Computed values

diamond cubic Si [Fd-3m], interstitial Sc, net spin 1 μB at charge +2 and 2 μB at charge +1
functional: r²SCAN
remark: the spin is unsure; this method missed its lab check
(2+/1+) charge transition level above the VBM: 0.26 eV
(2+/1+) charge transition level below the CBM: 0.51 eV
experiment: Si (Fd-3m): defect level below the conduction band 0.5 eV (for Sc, double donor, interstitial)

monoclinic gallium oxide, carbon interstitial (C_i), in its lowest form at each charge
functional: HSE
remark: not checked against measurements
(4+/2+) charge transition level above the VBM: 2.29 eV
shift per unit pressure of the (+4/+2) defect level measured from the valence band edge, E_T − E_V: -9 meV/GPa
pressure coefficient of E_C − ε(+4/+2): 55 meV/GPa

ZrO2 [Pca21], Ti on Zr's site
functional: HSE
remark: less sure for a partly filled d or f shell; the carriers may be the host's own; a charge may not be stable; the host's gap may be too narrow; this method missed its lab check
(2+/0) charge transition level above the VBM: 1.05 eV
(2+/0) charge transition level below the CBM: 4.48 eV

HfO2 [Pca21], S on O's site, on the 4a site with 3 Hf + 1 O neighbours at a mean 2.21 Å
functional: r2SCAN with HSE06 band edges
remark: the host's gap may be too narrow; the carriers probably lie mostly on the host's atoms
(2+/0) charge transition level above the VBM: 1.84 eV
(2+/0) charge transition level below the CBM: 4.24 eV

substitutional Zr on the W site next to Se vacancy in freestanding 2H-WSe2 monolayer
functional: dielectric-dependent range-separated hybrid r2SCAN
remark: such values missed their lab check
(1+/0) charge transition level above the VBM: 0.14 eV
(1+/0) charge transition level below the CBM: 2.44 eV
charge-state transition energy E(+1/0) on the absolute vacuum scale: -5.63 eV
(0/1-) charge transition level above the VBM: 0.92 eV
(0/1-) charge transition level below the CBM: 1.65 eV
charge-state transition energy E(0/-1) on the absolute vacuum scale: -4.84 eV

Sb-for-Mo substitution in a freestanding 2H-phase MoS2 monolayer
functional: dielectric-dependent range-separated hybrid r2SCAN
remark: such values missed their lab check
(1+/0) charge transition level above the VBM: 0.54 eV
(1+/0) charge transition level below the CBM: 2.22 eV
charge-state transition energy E(+1/0) on the absolute vacuum scale: -6.12 eV
(0/1-) charge transition level above the VBM: 1.38 eV
(0/1-) charge transition level below the CBM: 1.38 eV
charge-state transition energy E(0/-1) on the absolute vacuum scale: -5.28 eV

C on N's site in free-standing monolayer h-BN
functional: HSE
remark: such values missed their lab check
(1+/0) charge transition level above the VBM: -0.51 eV
charge-state transition energy E(+1/0) on the absolute vacuum scale: -7.07 eV
(0/1-) charge transition level above the VBM: 3.07 eV
charge-state transition energy E(0/-1) on the absolute vacuum scale: -3.50 eV

4H-SiC [P63mc], S on Si's site, on the quasi-cubic site of Si, net spin 1 μB at charge -1 and 0 μB at charge -2
functional: r²SCAN
remark: one charge would lose its carrier to a band; this method missed its lab check
(1-/2-) charge transition level above the VBM: 2.66 eV
(1-/2-) charge transition level below the CBM: -0.05 eV

tungstenite (tungsten disulfide) [P63/mmc], tin at the tungsten position (SnW)
functional: HSE
remark: a lower state may be missing
(0/1-) charge transition level above the VBM: 0.37 eV
(0/1-) charge transition level below the CBM: 1.22 eV

N on O's site in amorphous In-Ga-Zn oxide (In:Ga:Zn = 3:2:1), at an O site originally bonded to Ga at 1.98 Å, Ga at 2.11 Å, In at 2.12 Å, In at 2.19 Å
functional: HSE
remark: a learned potential made the glass; not checked against measurements, and a related check on crystals missed; one site in one model
(1+/1-) charge transition level above the VBM: 1.33 eV

an extra Ru atom in amorphous TiO2, mean over cells' lowest sites
functional: r²SCAN
remark: not checked against measurements; a learned potential made the glass; a charge between them is left out, as it didn't stay on the guest
(2+/0) charge transition level above the VBM: 2.62 eV

α-silicon nitride, chromium at the silicon position (CrSi), on the 6c site with 4 N neighbours at a mean 1.74 Å
functional: G₀W₀@r2SCAN + r2SCAN relaxation energies
remark: less sure for a partly filled d or f shell; a charge may not be stable; the carriers may be the host's own; the host's gap may be too narrow; a doubtful quasiparticle; not converged with the cell's size; not checked against measurements
(2+/1+) charge transition level above the VBM: 0.23 eV

wurtzite gallium nitride, vacancy–lithium complex (VN–LiGa), net spin 1 μB at charge 0 and 0 μB at charge -1, in a metastable form at charge -1
functional: DD-r2SCAN
remark: one charge is never the lowest (negative U)
(0/1-) charge transition level above the VBM: 1.50 eV
(0/1-) charge transition level below the CBM: 2.19 eV

α-alumina [R-3c], vacancy on the aluminum sublattice (VAl), net spin 2 μB at charge +1 and 3 μB at charge 0, in a metastable form at charge 0
functional: r²SCAN
remark: the spin is unsure; one charge would lose its carrier to a band; this method missed its lab check
(1+/0) charge transition level above the VBM: 0.00 eV
(1+/0) charge transition level below the CBM: 7.15 eV

adatom of S on the Se face of free-standing Janus 2H-WSSe monolayer
functional: rev-vdW-DF2
remark: the same atoms are lower as another defect; such values missed their lab check
(0/1-) charge transition level above the VBM: 1.92 eV
(0/1-) charge transition level below the CBM: -0.18 eV
charge-state transition energy E(0/-1) on the absolute vacuum scale: -3.72 eV

hexagonal lanthanum oxide, carbon at the oxygen position (CO), on the 1a site with 6 La + 6 O neighbours at a mean 2.94 Å
functional: r2SCAN with HSE06 band edges
remark: r2SCAN misplaces the host's 4f levels; the host's gap may be too narrow
(1-/2-) charge transition level above the VBM: 3.67 eV
(1-/2-) charge transition level below the CBM: 1.61 eV